At the r2SCAN meta-GGA level, the (21-30) surface of Zr6NiSb2 [P-62m] (no spin) shows a surface energy of 1.7 J/m².
At the r2SCAN meta-GGA level, the (111) facet of orthorhombic Mn2FeCoP2 [Pmc21, #26] shows a surface energy of 1.8 J/m².
At the r2SCAN meta-GGA level, the (110) facet of triclinic Bi4Cu4W7O29(SeO3) [P1, #1] shows a surface energy of 0.5 J/m².
At the r2SCAN+rVV10 level, the (11-20) facet of δ-gallium selenide shows a surface energy of 0.8 J/m².
According to r2SCAN meta-GGA, the (102) surface of TaPt2Be [P4/mmm] has a surface energy of 2.2 J/m².
At the r2SCAN meta-GGA level, the (100) facet of tetragonal Pd4Cu3Ge [I4/mmm, #139] shows a surface energy of 1.4 J/m².
According to r2SCAN meta-GGA, the (021) surface of CaLa8Sc7O24 [P-1] has a surface energy of 1.1 J/m².
According to r2SCAN meta-GGA, the (110) facet of tetragonal NiIr3 [I4/mmm, #139] has a surface energy of 2.8 J/m².